Computed values

r²SCAN gives RbK2H2F in I4/mmm, tetragonal an E_f of -1.15 eV/atom.
r2SCAN+SOC gives HfNb2Sn in P2_1/m, monoclinic (remark: doubtful: it includes the strain energy of another functional's geometry) an E_f of -0.22 eV/atom.
r²SCAN predicts that Fe2Ni5 in C2/c, monoclinic has an E_f of -0.05 eV/atom.
N12 gives Ba4SbTe2Cl in I4/mmm, tetragonal (remark: doubtful: it includes the strain energy of another functional's geometry) an E_f of -1.55 eV/atom.
OFR2 gives HfZrV2C3N in P2/m, monoclinic (remark: doubtful: it includes the strain energy of another functional's geometry) an E_f of -1.02 eV/atom.
HSE06 gives ZnIn2GeN4 in I-42m, tetragonal (remark: doubtful: it includes the strain energy of another functional's geometry) an E_f of -0.05 eV/atom.
rVV10 gives Zr2CoNi in P2_1/m, monoclinic (remark: doubtful: it includes the strain energy of another functional's geometry) an E_f of -0.42 eV/atom.
HSE06 predicts that chalcopyrite ZnGeSb2 in I-42d, tetragonal has an E_f of -0.07 eV/atom.
WC predicts that HfTiNb4Ga6 in C2/m, monoclinic (remark: doubtful: it includes the strain energy of another functional's geometry) has an E_f of -0.34 eV/atom.
r2SCAN+D4 gives Mg2Ga2Al3 in C2/m, monoclinic (remark: doubtful: it includes the strain energy of another functional's geometry) an E_f of -0.06 eV/atom.
MACE-MPA-0 (machine-learned potential) gives NiAs-type BaO an E_f of -2.58 eV/atom. When BaO (Fm-3m) is measured, the formation enthalpy is -558 kJ/mol (298 K).
r²SCAN gives Ba2SrMnS6 in Fm-3m, cubic (remark: doubtful: it includes the strain energy of another functional's geometry) an E_f of -1.45 eV/atom.